Computed values

Task: estimate the r2SCAN with the gap of HSE06, with independent particles result for SiSe2 (I-42d).
Answer: largest principal refractive index at 1310 nm 2.60

Task: estimate the r2SCAN with the gap of HSE06, with independent particles result for hexagonal LiBC (P6_3/mmc).
Answer: largest principal refractive index at 1310 nm 3.34